MoWN2 (space group P3m1, no. 156), substitutional manganese on the molybdenum site (Mn_Mo), 25% Mn substitution | GGA-PBE (remark: doubtful) | average DOS within approximately ±0.4 eV of the Fermi level: 0.575 states/eV per atom